DFT results

r2SCAN meta-GGA run on MgPdF6 (P-31c) finished: root-mean-square displacement of Mg along one axis at 0 K = 0.052 angstrom, root-mean-square displacement of Pd along one axis at 0 K = 0.033 angstrom, root-mean-square displacement of F along one axis at 0 K = 0.061 angstrom
r2SCAN meta-GGA run on pyrochlore Nd₂Pt₂O₇ finished: root-mean-square displacement of Nd along one axis at 0 K = 0.032 angstrom, root-mean-square displacement of Pt along one axis at 0 K = 0.024 angstrom, root-mean-square displacement of O along one axis at 0 K = 0.052 angstrom
r2SCAN+rVV10 run on rhombohedral Sr₆P₃N (R3̄) finished: root-mean-square displacement of Sr along one axis at 0 K = 0.046 angstrom, root-mean-square displacement of P along one axis at 0 K = 0.057 angstrom, root-mean-square displacement of N along one axis at 0 K = 0.067 angstrom
r2SCAN+U+rVV10 run on monoclinic Ni(NO₃)₂·2H₂O (P2₁/c) finished: root-mean-square displacement of Ni along one axis at 0 K = 0.044 angstrom, root-mean-square displacement of N along one axis at 0 K = 0.054 angstrom, root-mean-square displacement of H along one axis at 0 K = 0.155 angstrom, root-mean-square displacement of O along one axis at 0 K = 0.067 angstrom
r2SCAN+rVV10 run on tetragonal Sc₅Sb₄Te (I4/m) finished: root-mean-square displacement of Sc along one axis at 0 K = 0.049 angstrom, root-mean-square displacement of Sb along one axis at 0 K = 0.037 angstrom, root-mean-square displacement of Te along one axis at 0 K = 0.037 angstrom
r2SCAN meta-GGA run on cubic Sc₂InS₄ (Fd3̄m) finished: root-mean-square displacement of Sc along one axis at 0 K = 0.050 angstrom, root-mean-square displacement of In along one axis at 0 K = 0.041 angstrom, root-mean-square displacement of S along one axis at 0 K = 0.053 angstrom
r2SCAN+rVV10 run on orthorhombic SrGa₂Te₂Se₂ (Cccm) finished: root-mean-square displacement of Sr along one axis at 0 K = 0.050 angstrom, root-mean-square displacement of Ga along one axis at 0 K = 0.045 angstrom, root-mean-square displacement of Te along one axis at 0 K = 0.041 angstrom, root-mean-square displacement of Se along one axis at 0 K = 0.046 angstrom
r2SCAN meta-GGA run on Li6PS5I (Cc) finished: root-mean-square displacement of Li along one axis at 0 K = 0.102 angstrom, root-mean-square displacement of P along one axis at 0 K = 0.049 angstrom, root-mean-square displacement of S along one axis at 0 K = 0.058 angstrom, root-mean-square displacement of I along one axis at 0 K = 0.048 angstrom
r2SCAN+rVV10 run on BaCuSb (P63/mmc) finished: root-mean-square displacement of Ba along one axis at 0 K = 0.040 angstrom, root-mean-square displacement of Cu along one axis at 0 K = 0.050 angstrom, root-mean-square displacement of Sb along one axis at 0 K = 0.038 angstrom
r2SCAN+U+rVV10 run on Cs2MoCl6 (Fm-3m) finished: root-mean-square displacement of Cs along one axis at 0 K = 0.050 angstrom, root-mean-square displacement of Mo along one axis at 0 K = 0.043 angstrom, root-mean-square displacement of Cl along one axis at 0 K = 0.064 angstrom
r2SCAN meta-GGA run on monoclinic CuSi₂P₃ (Cc) finished: root-mean-square displacement of Cu along one axis at 0 K = 0.045 angstrom, root-mean-square displacement of Si along one axis at 0 K = 0.047 angstrom, root-mean-square displacement of P along one axis at 0 K = 0.046 angstrom
r2SCAN meta-GGA run on cubic NaNiH₃ (Pm3̄m) finished: root-mean-square displacement of Na along one axis at 0 K = 0.061 angstrom, root-mean-square displacement of Ni along one axis at 0 K = 0.040 angstrom, root-mean-square displacement of H along one axis at 0 K = 0.134 angstrom
r2SCAN meta-GGA run on iodosodalite (Na₄Al₃Si₃O₁₂I) finished: root-mean-square displacement of Na along one axis at 0 K = 0.071 angstrom, root-mean-square displacement of Al along one axis at 0 K = 0.045 angstrom, root-mean-square displacement of Si along one axis at 0 K = 0.042 angstrom, root-mean-square displacement of O along one axis at 0 K = 0.061 angstrom, root-mean-square displacement of I along one axis at 0 K = 0.055 angstrom
r2SCAN+rVV10 run on CdCl2-type CdBr2 (R-3m) finished: root-mean-square displacement of Cd along one axis at 0 K = 0.047 angstrom, root-mean-square displacement of Br along one axis at 0 K = 0.050 angstrom
r2SCAN meta-GGA run on trigonal CaTaAsO₆ (P3̄1c) finished: root-mean-square displacement of Ca along one axis at 0 K = 0.049 angstrom, root-mean-square displacement of Ta along one axis at 0 K = 0.031 angstrom, root-mean-square displacement of As along one axis at 0 K = 0.034 angstrom, root-mean-square displacement of O along one axis at 0 K = 0.054 angstrom
r2SCAN+U run on orthorhombic MgMn₂V₂O₈ (Amm2) finished: root-mean-square displacement of Mg along one axis at 0 K = 0.058 angstrom, root-mean-square displacement of Mn along one axis at 0 K = 0.045 angstrom, root-mean-square displacement of V along one axis at 0 K = 0.040 angstrom, root-mean-square displacement of O along one axis at 0 K = 0.061 angstrom
r2SCAN meta-GGA run on orthorhombic Ba₃NbF₁₀ (Cmcm) finished: root-mean-square displacement of Ba along one axis at 0 K = 0.038 angstrom, root-mean-square displacement of Nb along one axis at 0 K = 0.034 angstrom, root-mean-square displacement of F along one axis at 0 K = 0.065 angstrom
r2SCAN meta-GGA run on La2MnZnAs2O2 (P-4m2) finished: root-mean-square displacement of La along one axis at 0 K = 0.034 angstrom, root-mean-square displacement of Mn along one axis at 0 K = 0.046 angstrom, root-mean-square displacement of Zn along one axis at 0 K = 0.047 angstrom, root-mean-square displacement of As along one axis at 0 K = 0.042 angstrom, root-mean-square displacement of O along one axis at 0 K = 0.057 angstrom
r2SCAN meta-GGA run on HP-clinoenstatite magnesium metasilicate finished: root-mean-square displacement of Mg along one axis at 0 K = 0.050 angstrom, root-mean-square displacement of Si along one axis at 0 K = 0.039 angstrom, root-mean-square displacement of O along one axis at 0 K = 0.052 angstrom
r2SCAN meta-GGA run on half-Heusler TiNiSn (F-43m) finished: root-mean-square displacement of Ti along one axis at 0 K = 0.041 angstrom, root-mean-square displacement of Ni along one axis at 0 K = 0.039 angstrom, root-mean-square displacement of Sn along one axis at 0 K = 0.033 angstrom
r2SCAN meta-GGA run on rhombohedral BaHf₄(PO₄)₆ (R3̄) finished: root-mean-square displacement of Ba along one axis at 0 K = 0.050 angstrom, root-mean-square displacement of Hf along one axis at 0 K = 0.029 angstrom, root-mean-square displacement of P along one axis at 0 K = 0.039 angstrom, root-mean-square displacement of O along one axis at 0 K = 0.061 angstrom
r2SCAN meta-GGA run on tetragonal MgCdGe₂P₄ (I4̄) finished: root-mean-square displacement of Mg along one axis at 0 K = 0.060 angstrom, root-mean-square displacement of Cd along one axis at 0 K = 0.044 angstrom, root-mean-square displacement of Ge along one axis at 0 K = 0.041 angstrom, root-mean-square displacement of P along one axis at 0 K = 0.049 angstrom
r2SCAN+rVV10 run on alpha-selenium dioxide finished: root-mean-square displacement of Se along one axis at 0 K = 0.042 angstrom, root-mean-square displacement of O along one axis at 0 K = 0.066 angstrom
r2SCAN+U+rVV10 run on CsMnBr3 (P63/mmc) finished: root-mean-square displacement of Cs along one axis at 0 K = 0.054 angstrom, root-mean-square displacement of Mn along one axis at 0 K = 0.053 angstrom, root-mean-square displacement of Br along one axis at 0 K = 0.052 angstrom
r2SCAN meta-GGA run on LiEu2(CN2)Br3 (Fd-3m) finished: root-mean-square displacement of Li along one axis at 0 K = 0.114 angstrom, root-mean-square displacement of Eu along one axis at 0 K = 0.041 angstrom, root-mean-square displacement of C along one axis at 0 K = 0.058 angstrom, root-mean-square displacement of N along one axis at 0 K = 0.063 angstrom, root-mean-square displacement of Br along one axis at 0 K = 0.053 angstrom
r2SCAN meta-GGA run on orthorhombic MgB₂C₂ (Pnnm) finished: root-mean-square displacement of Mg along one axis at 0 K = 0.053 angstrom, root-mean-square displacement of B along one axis at 0 K = 0.050 angstrom, root-mean-square displacement of C along one axis at 0 K = 0.050 angstrom
r2SCAN+U run on rhombohedral Bi₂ZnFeO₆ (R3) finished: root-mean-square displacement of Bi along one axis at 0 K = 0.031 angstrom, root-mean-square displacement of Zn along one axis at 0 K = 0.043 angstrom, root-mean-square displacement of Fe along one axis at 0 K = 0.040 angstrom, root-mean-square displacement of O along one axis at 0 K = 0.060 angstrom
r2SCAN meta-GGA run on tetragonal SrCuF₄ (I4/mcm) finished: root-mean-square displacement of Sr along one axis at 0 K = 0.040 angstrom, root-mean-square displacement of Cu along one axis at 0 K = 0.044 angstrom, root-mean-square displacement of F along one axis at 0 K = 0.067 angstrom
r2SCAN meta-GGA run on orthorhombic Sr₂LaF₈ (Immm) finished: root-mean-square displacement of Sr along one axis at 0 K = 0.041 angstrom, root-mean-square displacement of La along one axis at 0 K = 0.036 angstrom, root-mean-square displacement of F along one axis at 0 K = 0.067 angstrom
r2SCAN meta-GGA run on monoclinic Sr₃SeO₆ (P2₁/c) finished: root-mean-square displacement of Sr along one axis at 0 K = 0.041 angstrom, root-mean-square displacement of Se along one axis at 0 K = 0.032 angstrom, root-mean-square displacement of O along one axis at 0 K = 0.061 angstrom
r2SCAN meta-GGA run on hexagonal Y₂CuAuO₄ (P6̄m2) finished: root-mean-square displacement of Y along one axis at 0 K = 0.039 angstrom, root-mean-square displacement of Cu along one axis at 0 K = 0.050 angstrom, root-mean-square displacement of Au along one axis at 0 K = 0.037 angstrom, root-mean-square displacement of O along one axis at 0 K = 0.055 angstrom
r2SCAN+rVV10 run on rhombohedral K₆SnBr₈ (R3̄) finished: root-mean-square displacement of K along one axis at 0 K = 0.068 angstrom, root-mean-square displacement of Sn along one axis at 0 K = 0.046 angstrom, root-mean-square displacement of Br along one axis at 0 K = 0.057 angstrom